Computed values

## Pt5Sn2 [P4/mmm]
r2SCAN with the RPA's correction results
average E_f of a set of vacancies after RPA correction: 0.97 eV

## Ni₃Ti [No. 194]
r2SCAN with the RPA's correction results
average E_f of a set of vacancies after RPA correction: 2.03 eV